Ag2HgSnSe3S (space group Cm) was studied in HSE06 with spin-orbit coupling where it matters, at 300 K, where its density-of-states mass of the holes in HSE06 equals 0.64 mₑ. Within HSE06 with spin-orbit coupling where it matters, at 300 K, PbDyCuSe$_3$ (space group Pnma) (remark: without spin-orbit coupling) is found to have a density-of-states mass of the holes in HSE06 of 2.20 mₑ.